First-principles data

According to r2SCAN, SrZr<sub>2</sub>NbN<sub>5</sub> (Cmcm) has an average volume per atom of 13.2 Å^3/atom. At the r2SCAN level, Mn<sub>3</sub>Al<sub>2</sub>Sn<sub>5</sub>Si<sub>4</sub> (P4/mmm) shows an average volume per atom of 18.0 Å^3/atom. At the r2SCAN level, InGeSi (P-3) shows an average volume per atom of 23.6 Å^3/atom. At the r2SCAN level, K5Ni4Fe2O16 (P-3m1) shows an average volume per atom of 15.3 Å^3/atom. According to r2SCAN, Fe2Co2B (Pm) has an average volume per atom of 10.0 Å^3/atom. At the r²SCAN+rVV10 level, LaLuTe3 (Cmcm) shows an average volume per atom of 32.6 Å^3/atom. At the r²SCAN+U level, K<sub>4</sub>Fe<sub>3</sub>GaO<sub>8</sub> (P2<sub>1</sub>/c) shows an average volume per atom of 15.2 Å^3/atom. At the r²SCAN+rVV10 level, YMg<sub>3</sub>AsP<sub>2</sub> (P6<sub>3</sub>mc) shows an average volume per atom of 22.6 Å^3/atom. At the r2SCAN level, LaYGa<sub>2</sub>O<sub>6</sub> (I4<sub>1</sub>) shows an average volume per atom of 13.0 Å^3/atom. At the r2SCAN level, SrFe<sub>2</sub>OS<sub>2</sub> (Pmmn) shows an average volume per atom of 18.7 Å^3/atom. At the r²SCAN+rVV10 level, InAlNbSe<sub>5</sub> (Pc) shows an average volume per atom of 25.9 Å^3/atom. At the r2SCAN level, CsK2LiGe4 (Pnma) shows an average volume per atom of 31.3 Å^3/atom.